Simulation summary

crystal & space group & case & theory & remark & result \\
\hline
Ag₂O₃ & Fdd2 & electron transport & r2SCAN + SOC & The undoped crystal's own electrons and holes change the coefficient by 10 μV/K or more up to 10¹⁸ per cm³ at 600 K and up to 10¹⁹ at 900 K, and the second set's often at heavier doping and lower temperature too. Those values hang on the gap, and on giving electrons and holes the same relaxation time. r2SCAN usually makes a gap too narrow. HSE06 gives these bands a gap of 1.71 eV & Seebeck coefficient at 600 K (doping 1e+18 per cm³) -581 μV/K; Seebeck coefficient at 600 K (doping 1e+19 per cm³) -479 μV/K; Seebeck coefficient at 600 K (doping 1e+20 per cm³) -286 μV/K; Seebeck coefficient at 600 K (doping 1e+21 per cm³) -110 μV/K \\
hilgardite-1A (Ca₂B₅O₉Cl·H₂O) & - & electron transport & r2SCAN + SOC & - & Seebeck coefficient at 600 K (doping 1e+18 per cm³) -516 μV/K; Seebeck coefficient at 600 K (doping 1e+19 per cm³) -320 μV/K; Seebeck coefficient at 600 K (doping 1e+20 per cm³) -142 μV/K; Seebeck coefficient at 600 K (doping 1e+21 per cm³) -39 μV/K \\
ordered PtSe₀.₅S₀.₅ & P4̄m2 & electron transport & HSE06 + SOC & - & Seebeck coefficient at 600 K (doping 1e+18 per cm³) -634 μV/K; Seebeck coefficient at 600 K (doping 1e+19 per cm³) -436 μV/K; Seebeck coefficient at 600 K (doping 1e+20 per cm³) -244 μV/K; Seebeck coefficient at 600 K (doping 1e+21 per cm³) -88 μV/K \\
KSrAsO₄·8H₂O & I4₁md & electron transport & HSE06 + SOC & - & Seebeck coefficient at 600 K (doping 1e+18 per cm³) -503 μV/K; Seebeck coefficient at 600 K (doping 1e+19 per cm³) -307 μV/K; Seebeck coefficient at 600 K (doping 1e+20 per cm³) -132 μV/K \\
Y₂MoSiO₈ & I4̄ & electron transport & r2SCAN + SOC & - & Seebeck coefficient at 600 K (doping 1e+18 per cm³) -749 μV/K; Seebeck coefficient at 600 K (doping 1e+19 per cm³) -551 μV/K; Seebeck coefficient at 600 K (doping 1e+20 per cm³) -352 μV/K; Seebeck coefficient at 600 K (doping 1e+21 per cm³) -157 μV/K \\
AgHfVO₅ & C2/c & electron transport & r2SCAN + SOC & - & Seebeck coefficient at 600 K (doping 1e+18 per cm³) -696 μV/K; Seebeck coefficient at 600 K (doping 1e+19 per cm³) -499 μV/K; Seebeck coefficient at 600 K (doping 1e+20 per cm³) -305 μV/K; Seebeck coefficient at 600 K (doping 1e+21 per cm³) -135 μV/K \\
In₄Se₃ & Pnnm & valence-band holes & HSE06 + SOC & - & Seebeck coefficient at 600 K (doping 1e+18 per cm³) 445 μV/K; Seebeck coefficient at 600 K (doping 1e+19 per cm³) 254 μV/K; Seebeck coefficient at 600 K (doping 1e+20 per cm³) 96 μV/K; Seebeck coefficient at 600 K (doping 1e+21 per cm³) 36 μV/K \\
cubic CaTiO₃ & - & valence-band holes & HSE06 + SOC & - & Seebeck coefficient at 600 K (doping 1e+18 per cm³) 794 μV/K; Seebeck coefficient at 600 K (doping 1e+19 per cm³) 596 μV/K; Seebeck coefficient at 600 K (doping 1e+20 per cm³) 398 μV/K; Seebeck coefficient at 600 K (doping 1e+21 per cm³) 206 μV/K \\
AgBiMo₂O₈ & I4̄m2 & electron transport & r2SCAN + SOC & - & Seebeck coefficient at 600 K (doping 1e+18 per cm³) -720 μV/K; Seebeck coefficient at 600 K (doping 1e+19 per cm³) -522 μV/K; Seebeck coefficient at 600 K (doping 1e+20 per cm³) -326 μV/K; Seebeck coefficient at 600 K (doping 1e+21 per cm³) -141 μV/K \\
KC₃O₃ & Fddd & valence-band holes & r2SCAN + SOC & The undoped crystal's own electrons and holes change the coefficient by 10 μV/K or more up to 10¹⁸ per cm³ at 900 K, and the second set's often at heavier doping and lower temperature too. Those values hang on the gap, and on giving electrons and holes the same relaxation time. r2SCAN usually makes a gap too narrow. HSE06 gives these bands a gap of 1.79 eV; The holes are so heavy that they may hop rather than move in bands, which the calculation assumes & Seebeck coefficient at 600 K (doping 1e+18 per cm³) 769 μV/K; Seebeck coefficient at 600 K (doping 1e+19 per cm³) 570 μV/K; Seebeck coefficient at 600 K (doping 1e+20 per cm³) 372 μV/K; Seebeck coefficient at 600 K (doping 1e+21 per cm³) 170 μV/K \\
BaMgSi & P4/nmm & valence-band holes & r2SCAN + SOC & The undoped crystal's own electrons and holes change the coefficient by 10 μV/K or more up to 10²⁰ per cm³ at 300 K, up to 10²⁰ at 600 K and up to 10²¹ at 900 K, and the second set's often at heavier doping and lower temperature too. Those values hang on the overlap, and on giving electrons and holes the same relaxation time. r2SCAN can close a real gap. HSE06 gives these bands no gap & Seebeck coefficient at 600 K (doping 1e+18 per cm³) 19 μV/K; Seebeck coefficient at 600 K (doping 1e+19 per cm³) 19 μV/K; Seebeck coefficient at 600 K (doping 1e+20 per cm³) 23 μV/K; Seebeck coefficient at 600 K (doping 1e+21 per cm³) 34 μV/K \\
Cs2SnAs2 & Ibam & electrons & r2SCAN + SOC & - & Seebeck coefficient at 600 K (doping 1e+18 per cm³) -738 μV/K; Seebeck coefficient at 600 K (doping 1e+19 per cm³) -540 μV/K; Seebeck coefficient at 600 K (doping 1e+20 per cm³) -342 μV/K; Seebeck coefficient at 600 K (doping 1e+21 per cm³) -145 μV/K \\